Calculated properties

r²SCAN predicts that Mg₂BiI in R3̄m, no. 166 (remark: or more) has a largest principal effective mass of holes of 50 m₀.